{"formula": "gaseous Rh(iPr-amd)(C2H4)⁻", "case": "doublet, anion of: (N,N'-diisopropylacetamidinato)(ethylene)rhodium", "xc": "ωB97X-D3(BJ)", "shortest Rh-N distance (center to ligand) [Å]": 2.218, "longest Rh-N distance (center to ligand) [Å]": 2.226, "Rh-C distance (center to ligand) [Å]": 2.055, "C2H4-Rh-N angle [degrees]": 150, "N-Rh-N angle [degrees]": 59}